With PBEsol, we obtain for diffusion of the Al self-interstitial along the Σ3 (111)[1-10] symmetric tilt grain boundary in CsCl-type RhAl (remark: not checked against measurements) an E_seg relative to the same defect in bulk RhAl (negative = bound) of -6.70 eV.